Simulation summary

TaNbS₅ (space group I4mm, no. 107) | PBEsol | ΔHf -0.49 eV per atom
Sc₄InAlN₆ (space group Cm, no. 8) | vdW-DF2 (remark: doubtful: it includes the strain energy of another functional's geometry) | ΔHf -1.56 eV per atom
beta-tritin tetranitride | PBE | ΔHf 0.33 eV per atom
ZrTa3Nb4N8 (space group P3m1) | PET-OMAD-S (machine-learned potential) | ΔHf -1.39 eV per atom
Ge₄S₂SeTe (space group Pmmm, no. 47) | PBEsol | ΔHf -0.16 eV per atom
K2Be2AsBi (space group P-6m2) | PBEsol | ΔHf -0.17 eV per atom
YSc2AlN4 (space group P1) | LDA | ΔHf -2.17 eV per atom
In3AlPAs3 (space group Pm) | PBEsol | ΔHf -0.26 eV per atom
Ca₂Co₂O₅ (space group Pbam, no. 55) | LDA (remark: doubtful: it includes the strain energy of another functional's geometry) | ΔHf -2.19 eV per atom
IrAl2 (space group Fm-3m) | r²SCAN | ΔHf -0.80 eV per atom
HfCrCN (space group P3m1, no. 156) | PBEsol | ΔHf -0.54 eV per atom
WRu₃O₈ (space group P2/m, no. 10) | r2SCAN+rVV10 (remark: doubtful: it includes the strain energy of another functional's geometry) | ΔHf -1.50 eV per atom
PtCoSi2 (space group Pmn21) | AM05 | ΔHf -0.66 eV per atom
GaInPSb (space group Pmm2, no. 25) | MACE-MPA-0 (machine-learned potential) | ΔHf -0.18 eV per atom
GaAlNSb (space group P3m1, no. 156) | PBEsol | ΔHf 0.03 eV per atom
SrMgH₄ (space group P4/mmm, no. 123) | PBE | ΔHf -0.24 eV per atom